Task: estimate the r2SCAN+rVV10 result for the 5-cation-layer free-standing R3 HfO2(111) slab ((hkl) on the 5.1 × 5.1 × 5.1 Å cell, HF coverage of 1 per 44 Å² in-plane cell on each side, faces designated by the polarization before relaxation) (remark: not checked against measurements; the film left that phase as it relaxed, and what it became depends on the search).
Answer: positive-polar-face mean bond length of F bound to 1 cation 1.94 angstrom, average Bader charge of F with 1 cation neighbour(s) at the positive polar face -0.72 e, ⟨dM–O⟩ for μ_3-O at the positive polar surface 2.15 angstrom, average Bader charge of 3-fold coordinated O on the positive polar surface -1.32 e, ⟨dM–O⟩ for μ_4-O at the positive polar surface 2.21 angstrom and average Bader charge of 4-fold coordinated O on the positive polar surface -1.34 e